First-principles data

formula, space group, functional, result
orthorhombic CaB₂S₄, No. 60, HSE06 hybrid DFT, calculated E_g^dir 3.02 eV; calculated E_g (with SOC) 3.02 eV
orthorhombic Mg₂Ba₂B₂TeO₁₀, No. 64, HSE06 hybrid DFT, calculated E_g^dir 5.21 eV; calculated E_g (with SOC) 5.14 eV; calculated lowest direct energy gap with spin–orbit effects 5.21 eV
CaBi2O3(TeO3), R3, r2SCAN shifted to the HSE06 gap + spin-orbit coupling, zero-frequency electronic refractive index 2.31; electronic dielectric constant 5.34; refractive index n (λ = 589 nm) 2.44; Δn (long-wavelength limit) 0.146; optical birefringence at 589 nm 0.186; V-number 12
perovskite-type Rh₃ErB, -, r2SCAN meta-GGA, optical absorption per unit volume of a small spherical particle in water between 400 and 700 nm 10 μm²/μm³; optical absorption per unit volume of a small spherical particle in water between 700 and 1350 nm 3.5 μm²/μm³